crystal, space group, system, method, electron effective mass m* [mₑ]
Cd2SSe, I212121, +2% biaxial strain in the (001) plane, DFT-PBEsol, 0.07